Computed values

At the CHGNet 0.3.0 (machine-learned potential) level, Y2C [R-3m] shows a bulk modulus of 39 GPa. At the SCAN level, Al$_5$RhZr [P4/mmm, tetragonal] (-0.8% biaxial strain in the (100) plane) shows a theoretical band gap of 0.00 eV. Experimentally, Si0.5Ge0.5 (alloy, amorphous) has an optical gap of 1.43 eV (film, hydrogenated a-Si,Ge:H, about 50 at.% Ge, magnetron sputtered, Tauc plot). According to r²SCAN, wurtzite SiGe [P63mc] has a theoretical band gap of 0.66 eV. According to LDA, Sr2AgAuBi2 [P-4m2] (+1% uniaxial strain along [100]) has a density of states within about 0.2 eV of the Fermi level of 0.108 states/eV per atom. According to PBEsol, GeTi [P6$_3$/mmc, hexagonal] has a lowest optical phonon at the zone centre (negative if imaginary) of 105.0 cm⁻¹. At the HSE06 level, MgCdS2 [P3m1] (on the lattice of MgZnS2) shows a theoretical band gap of 3.41 eV. At the vdW-DF level, AlInMgSc [Pmmm, orthorhombic] shows a density of states within about 0.2 eV of the Fermi level of 0.338 states/eV per atom and a mean Fermi velocity of 6.977 10⁵ m/s. At the mBEEF level, HfRh6Sn [P4/mmm] shows a volume of 14.8 Å³/atom. At the PBEsol level, ordered Cd$_{0.25}$Hg$_{0.75}$S [Amm2, orthorhombic] shows a theoretical band gap of 0.00 eV. At the r²SCAN level, Ag$_7$Cu [P4/mmm, tetragonal] (+2% biaxial strain in the (110) plane) shows a density of states within about 0.2 eV of the Fermi level of 0.271 states/eV per atom, an energy relative to the unstrained cell of 3.324 meV/atom and a mean in-plane stress, positive in tension of 1.580 GPa. At the r2SCAN-L level, ordered Hg$_{0.5}$Cd$_{0.5}$S$_{0.75}$Te$_{0.25}$ [P4mm, tetragonal] (remark: doubtful: it includes the strain energy of another functional's geometry) shows a formation energy of -0.32 eV/atom. At the TASK level, fcc neptunium dihydride (remark: not the ground state) shows a theoretical band gap of 0.00 eV.